{"formula": "amorphous InGaZnO4 (cooled at 270 K/ps)", "case": "O atom (neighbours Ga at 1.87 Å (which has 4 O), In at 2.15 Å (4 O), In at 2.21 Å (6 O), In at 2.54 Å (6 O); 3.45 Å from the defect) at an O vacancy holding one H (charge 0; as H on metal; the missing O was bonded to 1 In, 1 Ga and 2 Zn; nearest metals Ga at 1.8 Å, Zn at 1.9 Å, Zn at 2.2 Å, In at 2.4 Å and Zn at 3.4 Å)", "xc": "HSE06 on r2SCAN geometries", "remark": "a learned potential made the glass; it may ionize in a larger cell; this form is never the stable one in HSE06", "s contribution to the local spin moment in the PAW sphere [electrons]": 0.008, "p-projected spin density integrated over the atomic PAW sphere [electrons]": 0.039}
{"formula": "amorphous GaZnO_x (Ga/Zn = 2/1)", "case": "O atom (neighbours Ga at 1.84 Å (which has 3 O), Ga at 1.88 Å (4 O), Ga at 1.93 Å (5 O); 2.86 Å from the defect) at an O vacancy holding one H (charge 0; as H on metal; the missing O was bonded to 2 Ga and 1 Zn; nearest metals Ga at 1.8 Å, Zn at 2.0 Å, Ga at 2.4 Å, Ga at 2.6 Å and Zn at 3.2 Å)", "xc": "r²SCAN", "remark": "a learned potential made the glass; it may ionize in a larger cell; this form is never the stable one in HSE06", "s contribution to the local spin moment in the PAW sphere [electrons]": 0.005, "p-projected spin density integrated over the atomic PAW sphere [electrons]": 0.044}
{"formula": "amorphous In-Ga-Zn oxide (In:Ga:Zn = 5:1:6)", "case": "Zn atom (neighbours O at 1.91, 1.91 and 2.15 Å; nearest metal Ga at 2.78 Å; 1.67 Å from the defect) at an O vacancy holding one H (charge 0; as H on metal; the missing O was bonded to 1 In, 1 Ga and 1 Zn; nearest metals Zn at 1.7 Å, Ga at 1.8 Å, In at 2.3 Å, Zn at 3.4 Å and Zn at 3.5 Å)", "xc": "LAK on r2SCAN geometries", "remark": "a learned potential made the glass; it may ionize in a larger cell; this form is never the stable one in HSE06", "s contribution to the local spin moment in the PAW sphere [electrons]": 0.027, "p-projected spin density integrated over the atomic PAW sphere [electrons]": 0.042, "d-projected spin population within the atomic PAW sphere [electrons]": 0.017}
{"formula": "amorphous InGaO_x (In/Ga = 1/5)", "case": "H atom (neighbours Ga at 1.54 Å (which has 3 O), Ga at 2.02 Å (5 O); nearest O at 2.32 and 2.46 Å) at an O vacancy holding one H (charge 0; as H on metal; the missing O was bonded to 3 Ga; nearest metals Ga at 1.9 Å, Ga at 1.9 Å, Ga at 2.5 Å, Ga at 3.3 Å and Ga at 3.5 Å)", "xc": "r²SCAN", "remark": "a learned potential made the glass; this form is never the stable one in HSE06", "s contribution to the local spin moment in the PAW sphere [electrons]": 0.001}
{"formula": "amorphous multicomponent oxide with In, Ga and Zn cations in a mole ratio of 3:1:1", "case": "H atom (neighbours Zn at 1.73 Å (which has 3 O), In at 1.98 Å (5 O); nearest O at 2.72 and 2.83 Å) at an O vacancy holding one H (charge 0; as H on metal; the missing O was bonded to 2 In and 2 Zn; nearest metals Zn at 1.9 Å, In at 2.3 Å, In at 2.3 Å, Zn at 2.5 Å and Zn at 3.1 Å)", "xc": "HSE06 on r2SCAN geometries", "remark": "a learned potential made the glass; it may ionize in a larger cell; this form is never the stable one in HSE06", "s contribution to the local spin moment in the PAW sphere [electrons]": 0.018}
{"formula": "amorphous GaZnO_x (Ga/Zn = 1/5)", "case": "Zn atom (neighbours O at 1.93, 1.97 and 2.04 Å; nearest metal Zn at 2.75 Å; 2.04 Å from the defect) at an O vacancy holding one H (charge 0; as H on metal; the missing O was bonded to 4 Zn; nearest metals Zn at 2.0 Å, Zn at 2.0 Å, Zn at 2.1 Å, Zn at 2.3 Å and Zn at 3.5 Å)", "xc": "r²SCAN", "remark": "a learned potential made the glass; it may ionize in a larger cell; this form is never the stable one in HSE06", "s contribution to the local spin moment in the PAW sphere [electrons]": 0.065, "p-projected spin density integrated over the atomic PAW sphere [electrons]": 0.056, "d-projected spin population within the atomic PAW sphere [electrons]": 0.008}
{"formula": "amorphous multicomponent oxide with In, Ga and Zn cations in a mole ratio of 3:1:2", "case": "Ga atom (neighbours O at 1.85, 1.87 and 1.89 Å; nearest metal Zn at 2.89 Å; 1.78 Å from the defect) with the most spin in its sphere at an O vacancy with one H 3.6 Å away (charge 0; as H on metal; the missing O was bonded to 3 In and 1 Ga; the metals nearest to the vacant site are Zn at 1.7 Å, Ga at 1.8 Å, In at 2.5 Å, Zn at 2.9 Å and Zn at 3.5 Å)", "xc": "HSE06 on r2SCAN geometries", "remark": "a learned potential made the glass; this form is never the stable one in HSE06", "s contribution to the local spin moment in the PAW sphere [electrons]": 0.085, "p-projected spin density integrated over the atomic PAW sphere [electrons]": 0.097, "d-projected spin population within the atomic PAW sphere [electrons]": 0.013}
{"formula": "amorphous In-Ga oxide (In:Ga = 2:1)", "case": "In atom (neighbours O at 2.08, 2.19, 2.22, 2.23, 2.25 and 2.61 Å; nearest metal Ga at 3.09 Å; 3.42 Å from the defect) at an O vacancy with one H 2.7 Å away (charge 0; as H on metal; the missing O was bonded to 2 In and 2 Ga; the metals nearest to the vacant site are In at 1.9 Å, Ga at 2.1 Å, In at 2.2 Å, Ga at 2.5 Å and Ga at 3.6 Å)", "xc": "r²SCAN", "remark": "a learned potential made the glass; this form is never the stable one in HSE06", "s contribution to the local spin moment in the PAW sphere [electrons]": 0.002, "p-projected spin density integrated over the atomic PAW sphere [electrons]": 0.002, "d-projected spin population within the atomic PAW sphere [electrons]": 0.000}
{"formula": "amorphous GaZnO_x (Ga/Zn = 1/1)", "case": "Ga atom (neighbours O at 1.82, 1.82, 1.86 and 1.91 Å; nearest metal Ga at 2.99 Å; 4.97 Å from the defect) at an O vacancy holding one H (charge 0; as H on metal; the missing O was bonded to 1 Ga and 2 Zn; nearest metals Zn at 1.6 Å, Ga at 1.9 Å, Zn at 1.9 Å, Ga at 3.3 Å and Ga at 3.4 Å)", "xc": "HSE06 on r2SCAN geometries", "remark": "a learned potential made the glass; this form is never the stable one in HSE06", "s contribution to the local spin moment in the PAW sphere [electrons]": 0.005, "p-projected spin density integrated over the atomic PAW sphere [electrons]": 0.007, "d-projected spin population within the atomic PAW sphere [electrons]": 0.002}
{"formula": "amorphous In-Zn oxide (In:Zn = 1:5)", "case": "Zn atom (neighbours O at 1.92, 1.96 and 1.97 Å; nearest metal Zn at 2.91 Å; 4.09 Å from the defect) at an O vacancy holding one H (charge 0; as H on metal; the missing O was bonded to 1 In and 3 Zn; nearest metals Zn at 1.9 Å, Zn at 2.2 Å, Zn at 2.2 Å, In at 2.7 Å and Zn at 3.1 Å)", "xc": "HSE06 on r2SCAN geometries", "remark": "a learned potential made the glass; it may ionize in a larger cell; this form is never the stable one in HSE06", "s contribution to the local spin moment in the PAW sphere [electrons]": 0.036, "p-projected spin density integrated over the atomic PAW sphere [electrons]": 0.037, "d-projected spin population within the atomic PAW sphere [electrons]": 0.007}
{"formula": "amorphous multicomponent oxide with In, Ga and Zn cations in a mole ratio of 2:1:2", "case": "O atom (neighbours Ga at 1.93 Å (which has 4 O), In at 2.20 Å (4 O), In at 2.31 Å (6 O), In at 2.35 Å (6 O); 2.48 Å from the defect) at an O vacancy with one H 3.6 Å away (charge 0; as H on metal; the missing O was bonded to 1 In, 1 Ga and 1 Zn; the metals nearest to the vacant site are In at 1.9 Å, In at 2.0 Å, In at 2.1 Å, In at 3.3 Å and In at 3.8 Å)", "xc": "HSE06 on r2SCAN geometries", "remark": "a learned potential made the glass; this form is never the stable one in HSE06", "s contribution to the local spin moment in the PAW sphere [electrons]": 0.007, "p-projected spin density integrated over the atomic PAW sphere [electrons]": 0.052}
{"formula": "amorphous InGaO_x (In/Ga = 1/2)", "case": "In atom (neighbours O at 2.09, 2.10, 2.15, 2.16, 2.26 and 2.39 Å; nearest metal In at 3.06 Å; 4.87 Å from the defect) at an O vacancy with one H 2.4 Å away (charge 0; as H on metal; the missing O was bonded to 2 In and 1 Ga; the metals nearest to the vacant site are Ga at 1.7 Å, In at 2.0 Å, In at 2.6 Å, In at 3.1 Å and Ga at 3.5 Å)", "xc": "LAK on r2SCAN geometries", "remark": "a learned potential made the glass; this form is never the stable one in HSE06", "s contribution to the local spin moment in the PAW sphere [electrons]": 0.004, "p-projected spin density integrated over the atomic PAW sphere [electrons]": 0.002, "d-projected spin population within the atomic PAW sphere [electrons]": 0.000}